Calculated properties

Q: What does PBEsol give for Cs2Bi2O5 (P1) (remark: doubtful: a reported test of magnetic order or of stability may not show what is said of it)?
A: The bulk modulus K is 25 GPa.

Task: estimate the PET-OMat-S+D3(BJ) (machine-learned potential) result for Zr3S5Te (R3).
Answer: bulk modulus K 34 GPa